YF, sheet
functional: DFT-PBEsol
work function φ: 3.03 eV

MoS2 (moly disulfide), 2D sheet
functional: r2SCAN+rVV10
work function φ: 5.93 eV